Task: estimate the HISS result for the C-vacancy pair (C(O)–V(O)) in α-quartz silica (P3221, no. 154) (net magnetization 1 μB (q = +1), 2 μB (q = 0)) (remark: the spin is unsure; a lower electronic state was found; the carrier changes its orbital on the way; such barriers missed their lab check, and real ones can be far lower).
Answer: Eb (Marcus), electron capture, q = +1 0.30 eV and ΔEb for h⁺ capture (Marcus), initial charge state 0 0.28 eV

Q: What does r²SCAN give for Te on the O site (Te(O)) in α-alumina (net magnetization 0 μB (q = +4), 1 μB (q = +3)) (remark: it has rearranged away from the named sites; one charge is never the lowest (negative U); an unsure charge correction; such barriers missed their lab check, and real ones can be far lower)?
A: The Eb (Marcus), electron capture, q = +4 is 1.56 eV, the classical barrier to hole trapping by the defect in charge state +3, from configuration-coordinate curves is 0.25 eV and the ΔEb for h⁺ capture (Marcus), initial charge state +3 is 0.18 eV.